First-principles data

[r²SCAN] orthorhombic Pd2GeSi [Pmc21]: permittivity at 633 nm (ε1) = 3.8, permittivity at 633 nm (ε2) = 20
[r2SCAN+rVV10] C28H26Si2 [P-1]: elastic constant (C45) = 2.7 GPa, elastic constant (C46) = 0.3 GPa, elastic constant (C56) = 0.7 GPa
[r2SCAN+rVV10] Y6SbTe3S2 [C2/m]: colour CIELAB (L*) = 60, colour CIELAB (a*) = 6, colour CIELAB (b*) = 5, colour CIELAB (C*) = 8
[r²SCAN] tetragonal Y2Pd3CuGe4 [P-4m2]: states at the Fermi level = 0.39 per eV per atom
[r²SCAN] tetragonal La2NTeF [I-4m2]: elastic constant (C11) = 148 GPa, elastic constant (C12) = 34.0 GPa, elastic constant (C13) = 37.4 GPa, elastic constant (C33) = 102 GPa, elastic constant (C44) = 18.3 GPa, elastic constant (C66) = 42.4 GPa
[r²SCAN] Pb2CuPaS5 [Cmc21]: theoretical least direct gap = 1.02 eV, theoretical band gap with spin-orbit coupling = 0.69 eV
[HSE] cubic Rb2CeNpO6 [Fm-3m]: theoretical band gap = 3.49 eV
[r²SCAN] Y4RuCd [F-43m]: interband ε2 (3 eV) = 13, interband ε2 (5 eV) = 4.7
[r²SCAN] orthorhombic Na2CoSe2 [Ibam]: hole mass (along c) = 0.93 m_e, hole mass (along a) = 1.8 m_e
[r2SCAN+rVV10] monoclinic Ca4Se3Cl2 [C2/m]: mean electron mass = 0.60 electron masses
[r2SCAN+rVV10] NdDyH2I4 [P-6m2]: mean electron mass = 1.00 electron masses
[HSE] monoclinic C9H7BrN2O4 [P21]: theoretical band gap = 3.14 eV